DFT results

Task: estimate the DFT (PBEsol) result for gamma-CuTi (under +3% shear between [100] and [001]).
Answer: lowest optical phonon at the zone centre (negative if imaginary) 176.3 cm⁻¹

Q: What does DFT (PBEsol) give for InSn₂Au in P4/mmm, tetragonal?
A: The bulk modulus is 69 GPa.

Task: estimate the PET-OMAD-S (machine-learned potential) result for Al₃In₂P₄As in R3m, rhombohedral.
Answer: lowest optical phonon at the zone centre (negative if imaginary) 39.31 cm⁻¹

Q: What does DFT-LDA give for AlAu₄ in I4/m, tetragonal?
A: The formation energy is -0.25 eV/atom.

Q: What does hybrid DFT (HSE06) give for Sn₄CdS₅ in R3̄m, rhombohedral?
A: The calculated band gap is 0.20 eV.

Task: estimate the r²SCAN+rVV10 result for Co4Al2InGe in Pmmm (remark: doubtful: it includes the strain energy of another functional's geometry).
Answer: energy of mixing from Co4Al3Ge and Co4In3Ge in the Pmmm structure 39.56 meV/atom

Task: estimate the hybrid DFT (HSE06) result for In4SiGe3O14 in P1.
Answer: volume 12.6 Å³/atom

Q: What does DFT (PBEsol) give for BaAgBr3 in C2/m?
A: The bulk modulus is 23 GPa.

Task: estimate the DD-RSH-CAM result for TaTl₂KO₄ in Cm, monoclinic (under biaxial strain of -0.5% in the (001) plane).
Answer: calculated band gap 4.72 eV

Q: What does PET-OMat-S (machine-learned potential) give for Sn₄Cu₂Fe in I4/mmm, tetragonal?
A: The volume is 19.5 Å³/atom.

Q: What does DFT (PBEsol) give for ZnBeS₂ in Pmn2₁, orthorhombic?
A: The lowest optical phonon at the zone centre (negative if imaginary) is 86.12 cm⁻¹, the mean electronic relative permittivity is 5.766, the mean lattice thermal conductivity at 300 K is 20.82 W/(m K), the mean lattice thermal conductivity at 300 K with a single isotope of each element is 21.92 W/(m K) and the long-wavelength refractive index (mean over directions) is 2.401.

Task: estimate the DFT (PBEsol) result for ordered Hf₀.₅Ti₁.₅P in I4mm, tetragonal.
Answer: bulk modulus 167 GPa

Task: estimate the SCAN+rVV10 result for PdCuGa2 in P4/mmm (on the lattice of PdCuAl2) (remark: doubtful).
Answer: mean Fermi velocity 11.54 10⁵ m/s

Q: What does Stillinger-Weber (force field) give for ordered HgS₀.₂Te₀.₈ in Imm2, orthorhombic?
A: The shear modulus (Hill average) is 14.94 GPa, the Young's modulus (Hill average) is 40.49 GPa, the Poisson's ratio (Hill average) is 0.355, the longitudinal speed of sound in a polycrystal is 2.866 km/s, the transverse speed of sound in a polycrystal is 1.359 km/s and the elastic Debye temperature is 143.8 K.

Task: estimate the PET-OMat-S (machine-learned potential) result for Hg2Cd2Se3Te in P-4m2.
Answer: elastic constant C44 20.94 GPa, Poisson's ratio (Hill average) 0.339, longitudinal speed of sound in a polycrystal 3.047 km/s, transverse speed of sound in a polycrystal 1.504 km/s and elastic Debye temperature 158.7 K

Q: What does HISS give for Al₃SbTe₂ in C2/m, monoclinic?
A: The density of states within about 0.4 eV of the Fermi level is 0.239 states/eV per atom.

Q: What does optB86b-vdW give for ordered GaP₀.₇₅As₀.₂₅ in Amm2, orthorhombic?
A: The volume is 21.1 Å³/atom.

Q: What does DFT (PBEsol) give for Ba5Au2O8 in I4/mmm (remark: doubtful)?
A: The static dielectric constant is 18.8.

Q: What does DFT-LDA give for Na2HgSiS4 in I-42m?
A: The volume is 23.1 Å³/atom.

Task: estimate the hybrid DFT (HSE06) result for BaSrZn2Ge2 in P-3m1 (remark: doubtful: it includes the strain energy of another functional's geometry).
Answer: formation energy -0.56 eV/atom

Task: estimate the DFT (r2SCAN) result for Hg₅ZnS₂Te₄ in P3m1, trigonal.
Answer: lowest optical phonon at the zone centre (negative if imaginary) 13.85 cm⁻¹

Q: What does HISS+SOC give for K2SrSnTe4 in I-42m (-0.75% uniaxial strain along [100])?
A: The calculated band gap is 1.85 eV.

Task: estimate the PET-OMat-S (machine-learned potential) result for RuPd2NiGe2 in P-4m2 (+1.5% uniaxial strain along [001]).
Answer: lowest optical phonon at the zone centre (negative if imaginary) 71.36 cm⁻¹

Q: What does r²SCAN+D3(BJ) give for Mg4ZrSnO8 in P2/m?
A: The static dielectric constant is 13.1.

Task: estimate the DFT (PBEsol) result for Ni₂Sc₂Ge in Immm, orthorhombic (under biaxial strain of +3% in the (010) plane).
Answer: volume 16.0 Å³/atom

Q: What does DFT (r2SCAN) give for GaAcSrO₄ in I4mm, tetragonal?
A: The calculated band gap is 3.93 eV.

Task: estimate the MACE-MPA-0 (machine-learned potential) result for Pd₂PtHf in P4/mmm, tetragonal.
Answer: formation energy -0.96 eV/atom

Task: estimate the DFT (r2SCAN) result for reidite (ZrSiO₄) in I4₁/a, tetragonal (pressure: 15 GPa).
Answer: static dielectric constant 13.9
As measured, ZrSiO4 (tetragonal, I41/amd) at ambient pressure has a static permittivity of 12.

Task: estimate the MACE-MPA-0 (machine-learned potential) result for Li₂GeSe₃ in Cc, monoclinic.
Answer: shear modulus (Hill average) 11.79 GPa, Young's modulus (Hill average) 30.57 GPa, Poisson's ratio (Hill average) 0.297, longitudinal speed of sound in a polycrystal 3.344 km/s, transverse speed of sound in a polycrystal 1.798 km/s and elastic Debye temperature 205.6 K

Q: What does DFT (r2SCAN) give for AlGa₂Mo in I4/mmm, tetragonal?
A: The density of states within about 0.2 eV of the Fermi level is 0.738 states/eV per atom, the mean Fermi velocity is 3.495 10⁵ m/s, the Drude plasma energy (mean over directions) is 4.551 eV, the Drude plasma energy (in the basal plane) is 4.003 eV, the Drude plasma energy (along c) is 5.486 eV and the resistivity times mean free path, ρλ (mean over directions) is 10.26 10⁻¹⁶ Ω m².

Q: What does DFT (r2SCAN) give for Hf5Cr in Cmmm?
A: The calculated band gap is 0.00 eV.

Q: What does AM05 give for Pt₂Si in I4/mmm, tetragonal?
A: The lowest optical phonon at the zone centre (negative if imaginary) is 139.0 cm⁻¹.